Simulation summary

Crystal  Symmetry  Case  Method  Remark  Result
Zn2BaO3  Immm, No. 71  In(Zn) defect, 10% In  PBEsol  -  calculated widest gap near the Fermi level 1.241 eV; calculated gap between filled and empty levels 0.000 eV
WNb5CN5  Cm, No. 8  neutral Vac(N) defect (site 3 of 5), 36-atom cell  HSE06  -  density of states within about 0.4 eV of the Fermi level 0.156 states/eV per atom
Cs5Br3I2  C2/m, No. 12  neutral I(i) defect, 30-atom cell, from the pure elements  r2SCAN  -  defect formation energy 0.46 eV
FeRuCrGe  R3m, No. 160  Ga(Ge) defect, 1 in 8  r2SCAN  doubtful  net spin moment of the cell 0.317 μB; largest spin moment on one atom 2.304 μB
Zr3HfTi2Pd6  Cmmm  -  HSE06  -  density of states within about 0.4 eV of the Fermi level 0.680 states/eV per atom; energy of mixing from ZrTiPd2 and ZrHfPd2 in the P4/mmm structure 2.603 meV/atom
In5NAs4  I-4  neutral H interstitial, 30-atom cell, from the pure elements  rev-vdW-DF2  doubtful: it includes the strain energy of another functional's geometry  defect formation energy 0.86 eV
Sn3Ag7Pd5Sb  Pm, No. 6  Zn(Ag) defect (site 6 of 7), 1 in 14  r2SCAN  -  substitution energy -0.26 eV
WB4  P63/mmc, No. 194  (10-10) slab, 10.2 Å film  r2SCAN  -  surface energy 2.96 J/m²